amorphous InGaZnO4 (cooled at 270 K/ps), In atom (bonded to 5 O; to 6 O without the defect; 2.54 Å from the defect) at an O vacancy (charge +2; the missing O was bonded to 1 In, 1 Ga and 1 Zn; nearest metals Zn at 2.1 Å, In at 2.5 Å, Ga at 3.0 Å, Ga at 3.1 Å and Ga at 3.5 Å); r2SCAN (remark: such values missed their lab check, which had only other elements; a learned potential made the glass); ¹¹⁵In C_Q: 300 MHz; η (EFG): 0.37